Calculated properties

Calculations on Rb6TeI2Br2 (space group C2/m) with r²SCAN+rVV10 yield a 4p-projected electron count per Rb site in the occupied bands of 6.0, a DOS-weighted average of E − E_VBM over occupied Rb 4p states of -11.20 eV, a 5s-projected electron count per Te site in the occupied bands of 1.8, a DOS-weighted average of E − E_VBM over occupied Te 5s states of -8.45 eV, a 5p-projected electron count per Te site in the occupied bands of 5.4 and a DOS-weighted average of E − E_VBM over occupied Te 5p states of -0.09 eV.
With r²SCAN shifted to the HSE06 gap+SOC, we obtain for LiBiAs2O7 (space group No. 5) a n(0) of 1.95, a high-frequency dielectric constant ε∞ of 3.79, an index of refraction at 589 nm of 2.00, a zero-frequency electronic birefringence Δn(0) of 0.050, a birefringence Δn at 589 nm of 0.056 and an Abbe's number of 23.
With r²SCAN+rVV10, we obtain for CaGaSb (space group Pnma) a stiffness matrix element C44 of 27.2 GPa, a stiffness matrix element C55 of 32.4 GPa and a stiffness matrix element C66 of 20.1 GPa.
Calculations on Sc4Zn3Ga (space group R-3m) with DFT-r2SCAN yield a L* value of 77, an a* value of 1, a colour coordinate b* of 3 and a chroma in the CIE L*a*b* colour space of 3.
With DFT-r2SCAN, we obtain for MgWNi6 (space group P4/mmm) a 5d-projected electron count per W site in the occupied bands of 5.1, an occupied W 5d band center relative to the Fermi level of -4.21 eV, a 3d-projected electron count per Ni site in the occupied bands of 8.9 and an occupied Ni 3d band center relative to the Fermi level of -2.37 eV.
With DFT-r2SCAN, we obtain for La6RuRh2Pd (space group R3) a wavelength at the reflectance minimum of 470 nm and a dip reflectance of 49 %.
With r²SCAN+rVV10, we obtain for TlPuCl5 (space group No. 15) a calculated Eg of 0.90 eV.
Calculations on Pd8SbTe2 (space group C2/m) with DFT-r2SCAN yield a Drude plasma energy ħΩ_p of 3.41 eV, a √⟨v_F²⟩ of 4.44 ×10⁵ m/s, a ρ0 × λ of 20.0 ×10⁻¹⁶ Ω m², a minimum plasma energy ħω_p of 2.85 eV, a max. plasma freq. of 3.68 eV and a ρ0λ along the best axis of 16.4 ×10⁻¹⁶ Ω m².
Calculations on Sr2CoO4 (space group P1) with r²SCAN+U yield a 3d-projected electron count per Co site in the occupied bands of 6.8, a DOS-weighted average of E − E_VBM over occupied Co 3d states of -5.20 eV, a 2p-projected electron count per O site in the occupied bands of 5.1 and a DOS-weighted average of E − E_VBM over occupied O 2p states of -2.36 eV.
Calculations on Zn(AsF6)F (space group Imma) with r²SCAN shifted to the HSE06 gap yield an absorption threshold for vertical transitions at α = 1 μm⁻¹ of 7.34 eV, a calculated E_onset − Eg of 1.00 eV, an absorption threshold for vertical transitions at α = 10 μm⁻¹ of 7.98 eV, a direct contribution to the absorption coefficient at 589 nm of 0.00 per μm and a photovoltaic efficiency limit of a 0.5 μm film from direct optical transitions of 0.0 %.
Calculations on Co3PdSe8 (space group No. 12) with r²SCAN+rVV10 yield a magnetic moment of 0.00 μB/atom.
With DFT-r2SCAN, we obtain for Zr2Co2Si (space group Cmmm) a Zr-site Vzz of -3.81 ×10²¹ V/m², a (Vxx − Vyy)/Vzz at the Zr site of 0.47, an abs(CQ) for Zr of 16.2 MHz, a highest nuclear quadrupole resonance frequency of zirconium of 4.68 MHz, a Co-site Vzz of 8.76 ×10²¹ V/m² and a (Vxx − Vyy)/Vzz at the Co site of 0.30.
With DFT-r2SCAN, we obtain for BiRhGeO6 (space group No. 163) a Ge–O nearest-neighbor distance of 1.89 angstrom, a Rh–O nearest-neighbor distance of 1.95 angstrom and a Bi–O nearest-neighbor distance of 2.34 angstrom.
Calculations on Pd4Cu3Ge2 (space group No. 12) with DFT-r2SCAN yield a Drude plasma energy ħΩ_p of 5.95 eV, a √⟨v_F²⟩ of 8.22 ×10⁵ m/s, a ρ0 × λ of 11.9 ×10⁻¹⁶ Ω m², a minimum plasma energy ħω_p of 4.35 eV, a max. plasma freq. of 7.20 eV and a ρ0λ along the best axis of 8.38 ×10⁻¹⁶ Ω m².
With DFT-r2SCAN, we obtain for Sc2Cu2In (space group No. 127) a density of states at the Fermi level of 0.69 per eV per atom.
Calculations on CsMnP (space group P4/nmm) with r²SCAN+rVV10 shifted to the HSE06 gap yield a calculated E_onset − Eg of 0.05 eV, an absorption threshold for vertical transitions at α = 10 μm⁻¹ of 2.33 eV, a direct contribution to the absorption coefficient at 589 nm of 4.8 per μm and a photovoltaic efficiency limit of a 0.5 μm film from direct optical transitions of 29.4 %.